When Ti substituting for Lu in Lu3Al5O12 in Ia-3d (1 in 12) is calculated with SevenNet-l3i5 (machine-learned potential), the ΔE_sub is 3.2 eV.
We ran rVV10 on S substituting for Cl (site 2 of 3) in TiN3Cl3 in P-1 (1 in 12) and found that its ΔE_sub is 2.5 eV.
We ran r²SCAN+D3(BJ) on Zn at the Al position (site 1 of 5) in tetragonal Ti₃Ru₈Al₅ in #107 (1 in 10) and found that its ΔE_sub is 1.8 eV.
When P at the Te position (next to 5 Pb and 1 Sn) in monoclinic Pb₃Sn₂HgTe₆ in #6 (1 in 12) is calculated with DFT (PBEsol), the ΔE_sub is 1.1 eV.
When Bi at the Se position (site 2 of 3) in triclinic Ba₂Se₃S in #1 (1 in 18) is calculated with r²SCAN+D4 (remark: doubtful: it includes the strain energy of another functional's geometry), the ΔE_sub is 1.7 eV.
We ran BEEF-vdW on Pt substituting for Au in TiAu2Cu in P4/mmm (1 in 16) (remark: doubtful: it includes the strain energy of another functional's geometry) and found that its ΔE_sub is -0.8 eV.
When Sn at the Ga position (next to 4 As) in orthorhombic Ga₈P₃As₃Sb₂ in #38 (1 in 16) is calculated with r2SCAN meta-GGA, the ΔE_sub is 1.5 eV.
We ran PET-OMat-S+D3(BJ) (machine-learned potential) on In at the Mg position in tetragonal MgZnSi₂P₄ in #82 (1 in 5) and found that its ΔE_sub is 0.9 eV.
We ran r2SCAN meta-GGA on an Y substitutional in Ru (1 in 36) and found that its ΔE_sub is 1.5 eV.
When Sb at the Se position (site 3 of 3) in monoclinic BaSe₃ in #7 (1 in 24) is calculated with r2SCAN meta-GGA (remark: doubtful), the ΔE_sub is 1.0 eV.
When As substituting for S in LaSAt in R-3m (1 in 8) is calculated with HSE06+D3(BJ) (remark: doubtful: it includes the strain energy of another functional's geometry), the ΔE_sub is 3.6 eV.
When Sb at the Ta position in cubic TaO in #221 (1 in 12) is calculated with vdW-DF3-opt2 (remark: doubtful: it includes the strain energy of another functional's geometry), the ΔE_sub is 4.0 eV.